{"formula": "clean (010) face of orthorhombic NiSi (Pnma, shortest axis b)", "case": "B atom (in BF2; bonded to 2 F, and to Si of the surface) of reacted BF3 (split into BF2 (on Si) and F (on Si)), θ = 0.89 nm⁻²", "xc": "r2SCAN+rVV10", "remark": "the thin slab distorts; the surface is metastable, as it has a lower form; other products may be lower", "B–F bond length [Å]": 1.32, "adsorbate–surface B–Si bond length [Å]": 2.03, "z − z(top heavy atom of the adsorbate-free surface) [Å]": 1.9}